Computed values

| compound | space group | case | method | remark | result |
|---|---|---|---|---|---|
| In-Zn-O in the amorphous phase (In:Zn at. ratio 5:1) | - | O atom (bonded to 4 In; 3.90 Å from the defect) at an O vacancy (charge +2; the missing O was bonded to 3 In; nearest metals In at 2.1 Å, In at 2.1 Å, In at 2.7 Å, Zn at 3.0 Å and In at 3.8 Å) | r²SCAN | such values missed their lab check; a learned potential made the glass | ¹⁷O quadrupolar coupling constant C_Q 2.33 MHz; EFG tensor asymmetry 0.83 |
| InN(0001)-(2×2)-In_ad, clean surface | - | neutral Zn atom on In's site, 1.30 nm² slab cell | r²SCAN+rVV10 | the polar slab has an unscreened field; the reference's carrier lies at the surface, so it depends on that one's depth | Bader charge of the Zn atom (in an adatom's place) -0.08 e; Bader charge of the Zn atom (in the top atomic layer (a threefold site)) 1.07 e; Bader charge of the Zn atom in the third atomic layer 1.10 e; atoms-in-molecules charge of Zn, fifth atomic layer 1.12 e |
| Ga-Zn-O in the amorphous phase (Ga:Zn at. ratio 2:1) | - | Ga atom (with a share of the trapped electrons; neighbours O at 1.86, 1.86 and 1.97 Å; nearest metal Ga at 2.57 Å; 1.44 Å from the defect) at an O vacancy (charge 0; the missing O was bonded to 2 Ga and 1 Zn; nearest metals Ga at 1.4 Å, Zn at 1.7 Å, Ga at 1.8 Å, Zn at 3.3 Å and Ga at 3.5 Å) | HSE06 on r²SCAN geometries | such values missed their lab check; a learned potential made the glass; the sign means little, as η is near 1 | quadrupole interaction constant C_Q of the ⁷¹Ga nucleus 21.3 MHz; EFG tensor asymmetry 0.96 |
| non-crystalline In–Ga–Zn oxide with [In]:[Ga]:[Zn] = 2:1:2 | - | In atom (bonded to 5 O; 3.95 Å from the defect) at an O vacancy holding two H (charge 0; as two H on metals; the missing O was bonded to 1 In, 1 Ga and 1 Zn; nearest metals Ga at 1.7 Å, Zn at 2.1 Å, In at 2.2 Å, Zn at 3.4 Å and Ga at 3.5 Å) | r²SCAN | not checked against measurements; a learned potential made the glass; with the core hole its sign may differ | In 1s XPS binding energy shift (initial-state approximation) referenced to the mean of all In sites in the defect-free film -0.18 eV; ΔEB(In 1s, initial state) with respect to the same site in the defect-free cell -0.03 eV |
| In-Ga-O in the amorphous phase (In:Ga at. ratio 3:1) | - | O atom (bonded to 4 In; 3.98 Å from the defect) (the lower in shift of 2 such) at interstitial H (charge +1; as a hydroxyl; nearest metals In at 2.6 Å, In at 2.6 Å, In at 2.6 Å, In at 2.8 Å and In at 3.2 Å) | r²SCAN | not checked against measurements; a learned potential made the glass; includes a lasting rearrangement of the glass; without the cell's charged background, about 0.2 eV higher per unit of positive charge; with the core hole its sign may differ | O 1s XPS binding energy shift (initial-state approximation) referenced to the mean of all O sites in the defect-free film 0.08 eV; ΔEB(O 1s, initial state) with respect to the same site in the defect-free cell 0.03 eV |
| Sn adatom defect on a suspended 1T-PtSe₂ monolayer | - | - | rev-vdW-DF2 | depends on the cell's size; not checked against measurements | binding energy of the free neutral atom to the sheet (positive if bound) 2.26 eV |
| zincite (ZnO) | - | Ir_{Zn}, overall spin moment 2 μB when the defect charge is +1, 3 μB when it is 0 | DD-r²SCAN | a lower electronic state was found; one vibration describes it poorly; from an extrapolated curve; such values missed their lab check | Huang–Rhys factor S for relaxation in charge state 0 from the geometry of charge state +1 64 |
| wurtzite AlN | P63mc | Sc on Al's site next to a vacancy of Al, charge -1, spin 1, about Cs symmetry, nucleus: Sc with 5 N at 1.96 to 2.73 Å, part of the defect, 4.32 Å from the atom with the most spin | HSE06 | not checked against measurements | ⁴⁵Sc quadrupolar coupling constant CQ -28.9 MHz; asymmetry parameter of the electric-field-gradient (EFG) tensor 0.84 |